Task: estimate the r²SCAN result for Ba3RuOH6 (P4/mbm).
Answer: mean atomic volume 14 Å3/atom